r²SCAN gives EuAuP (P63/mmc, no. 194) a L* of 71, a redness (a*) of -3, a CIE b* of -1 and a CIELAB chroma C* of 3.
r²SCAN predicts that SrPtCu2 (R3m, no. 160) has a L* of 74, a redness (a*) of -1, a CIE b* of 1 and a CIELAB chroma C* of 2.
r²SCAN gives YPdP (P63/mmc) a L* of 75, a redness (a*) of -1, a CIE b* of 10 and a CIELAB chroma C* of 10.
r²SCAN predicts that La3Ni2Pd2Ge4 (Immm, no. 71) has a L* of 68, a redness (a*) of 1, a CIE b* of -4 and a CIELAB chroma C* of 4.
r²SCAN gives Rh5In2As (Pbam, no. 55) a L* of 82, a redness (a*) of 0.00, a CIE b* of 7 and a CIELAB chroma C* of 7.
r²SCAN gives Pd8Pt2In (C2/m) a L* of 86, a redness (a*) of 1, a CIE b* of 4 and a CIELAB chroma C* of 4.
r²SCAN gives La2Pd21Si6 (Fm-3m, no. 225) a L* of 79, a redness (a*) of 2, a CIE b* of 8 and a CIELAB chroma C* of 8.
r²SCAN predicts that MgZrCoRh (F-43m, no. 216) has a L* of 77, a redness (a*) of 2, a CIE b* of 7 and a CIELAB chroma C* of 7.